{"compound": "rhombohedral MnFe3", "space_group": "R-3m", "method": "PET-OMat-S (machine-learned potential)", "shear modulus (Hill average) [GPa]": 82.12, "Young's modulus (Hill average) [GPa]": 212.2, "elastic constant C11 [GPa]": 300.7, "elastic constant C12 [GPa]": 113.7, "elastic constant C13 [GPa]": 98.19, "elastic constant C33 [GPa]": 309.5}
{"compound": "face-centered cubic hafnium", "experiment": "Hf (hcp, P63/mmc): shear modulus = 55.8 GPa, Young's modulus = 138 GPa", "method": "PET-OMAD-S (machine-learned potential)", "shear modulus (Hill average) [GPa]": 29.95, "Young's modulus (Hill average) [GPa]": 82.36, "elastic constant C11 [GPa]": 124.7, "elastic constant C12 [GPa]": 102.7, "elastic constant C44 [GPa]": 56.91}